Simulation summary

When C₁₈H₁₀Cl₂O₂Se₂ (P1̄) is calculated with r2SCAN+D3(BJ), the longest distance from Cl to its first shell of neighbours is 1.738 Å.